{"compound": "tetragonal FeCuAl(100) surface", "space_group": "P4/nmm", "system": "7.3 Å thin film", "method": "DFT-PBEsol", "E_surf [J m-2]": 2.2}
{"compound": "YZnPS", "system": "neutral antisite phosphorus on the sulfur sublattice (PS) in a sheet, 32-atom host supercell", "method": "DFT (r2SCAN)", "remark": "doubtful", "electron affinity [eV]": 6.0}
{"compound": "tetragonal Sc9HfAl2", "space_group": "P4/mmm", "system": "neutral aluminum interstitial (Al(i)), 24-atom supercell, referenced to the pure elements", "method": "DFT (r2SCAN)", "energy of formation [eV]": 1.7}
{"compound": "rhombohedral Sb2Se2Te", "space_group": "R3m", "system": "iridium substituting for antimony (IrSb) (next to 6 Se), 1/14 substitution", "method": "TM", "computed largest spacing between adjacent energy levels near the Fermi level [eV]": 0.356, "computed occupied-unoccupied gap [eV]": 0.356}